* aqueous conversion of [Mn(NH3)3(OH)(H2O)]⁺ (trigonal bipyramidal, sextet) to [Mn(NH3)3(OH)]⁺ (tetrahedral, sextet), H₂O(l) used to balance the equation: ωB97M-V/SMD//B3LYP-D4 with no outer waters (remark: not checked against measurements) standard Gibbs energy change at 25 °C -0.6 kJ mol⁻¹
* one Zn atom on free-standing monolayer 1T-HfS2 with one S vacancy in the upper face, at the transition state for passing through: r2SCAN+rVV10 deformation energy, E$_{def}$, of the 2D sheet 0.92 eV
* amorphous mixed oxide of indium, gallium and zinc in the atomic proportions 1:1:2, Zn atom (bonded to 4 O at 1.93 to 2.07 Å), pristine, quenched model 1: LAK on r2SCAN geometries (remark: such values missed their lab check; a learned potential made the glass) ⁶⁷Zn NQCC (C_Q) 26.9 MHz
* sinoite (disilicon dinitride oxide), F$_\text{O}$–F$_\text{O}$ complex, C1-symmetric defect with net charge 0: HSE06 at r2SCAN's lattice ⟨d(F–Si)⟩ (2 neighbors, defect F with the larger minimum F–Si distance) 1.791 angstrom, smallest bond length r(F–Si) at the defect centre 1.738 angstrom
* amorphous MoO3 with 4.1 OH per nm² (a model of molybdenum's native oxide), reaction OH* + BuSH → SBu* + H2O (BuSH = butanethiol), 1.46 nm² cell: r2SCAN+rVV10 (remark: one patch of a glass that a learned potential made) Bader net atomic charge of the reacting O at the saddle point -1.18 e, Bader net atomic charge of the reacting S at the saddle point -0.43 e, Bader net atomic charge of the reacting H at the saddle point 0.52 e
* isolated neutral He–Ge atom pair, lowest-energy state found, with respect to the isolated atoms: scalar-relativistic CCSD(T) (remark: not checked against measurements) pair potential V(r) at r = 0.3 Å 537.0 eV, pair potential V(r) at r = 0.35 Å 369.3 eV, pair potential V(r) at r = 0.4 Å 265.7 eV, pair potential V(r) at r = 0.45 Å 198.0 eV, pair potential V(r) at r = 0.5 Å 150.9 eV, pair potential V(r) at r = 0.6 Å 90.34 eV
* InGaZnO4 (space group P2/m), Al on Zn's site, Ga and Zn ordered in rows, charge +1, Cs symmetry, local vibrational mode: the 2nd highest of 2: RPBE at r2SCAN's lattice (remark: its lab check passed, but had no case like this; may lie within the host's longitudinal optical band) mode frequency (harmonic) 715 cm⁻¹
* wurtzite AlN (space group P63mc), Si on N's site, net spin 2 μB at charge +1 and 1 μB at charge 0: HISS (remark: such values missed their lab check) photon energy of vertical emission on electron capture at charge +1, if radiative 3.05 eV, vertical defect-to-conduction-band transition energy, initial charge 0 4.72 eV, E$_{em}$^vert (h⁺ capture, initial q = 0) 1.90 eV, Franck-Condon photoionization energy for hole release from charge +1 3.56 eV
* aqueous conversion of [Ge(C6H4O2)(OH)2(H2O)] (trigonal bipyramidal, singlet, ligand bound by 2 phenolic O) to [Ge(C6H4O2)(OH)2] (tetrahedral, singlet, ligand bound by 2 phenolic O), balanced by liquid water; ligand, in any protonation state: catecholate: ωB97M-V/SMD//B3LYP-D4 with no outer waters (remark: not checked against measurements) standard Gibbs energy change at 25 °C 8.1 kJ mol⁻¹
* gas-phase dissociative electron attachment e⁻ + imidazole → C3H3N2⁻ (SMILES C1=CN=C[N]1) + H: ωB97M-V//ωB97X-D3(BJ) (remark: not checked against measurements) thermodynamic threshold energy at 0 K 1.54 eV
* free-standing (100) slab of tetragonal (P42/nmc) Hf$_{0.5}$Zr$_{0.5}$O$_{2}$ with 8 cation layers, indices based on a 3.6 × 3.6 × 5.2 Å unit cell, alternating Hf/Zr layers, 1 substitution(s) of 2 F for one O per 37 Å² on each side: HSE06 on r2SCAN+rVV10 geometries (remark: this method missed its lab check; it may have no barrier to the lower form; only metastable; the k-mesh can miss a band edge) ionisation potential from the bulk valence band maximum averaged over the two faces 9.12 eV
* HfCl4 adsorbed on hydroxylated anatase TiO2(001), with 4.7 terminal OH per nm², coverage 0.78 per nm², intact: RPA@PBEsol//r2SCAN+rVV10 (remark: not checked against measurements; the real surface's reconstruction is left out) adsorbate binding energy E$_{b}$ (more negative = stronger binding) -1.52 eV